DFT results

Task: estimate the hybrid DFT (HSE06) result for an O vacancy with added H near the interface of amorphous Al2O3 on amorphous SiO2 (1.2 Å into the amorphous Al2O3 from interface 1) (remark: one site in one model; a nearby site is lower; a lower state of another sort isn't counted; includes a wider rearrangement of the stack; a lower structure may be missing; the passivant doesn't stay bonded at the defect; not checked against measurements).
Answer: binding energy (positive if bound) relative to interstitial H 2.1 Å into the amorphous Al2O3, Fermi level at the VBM of amorphous Al2O3 -0.17 eV